intermetallic MgYAl4 (P-3m1), (10-10) facet, 14.3 Å film by HSE06 → theoretical energy gap 0.00 eV
intermetallic Zr2AgAl2 (P4/mbm), neutral Zr monovacancy (V_Zr), 40-atom cell, from the pure elements by HSE06 (remark: doubtful: it includes the strain energy of another functional's geometry) → E_f 3.36 eV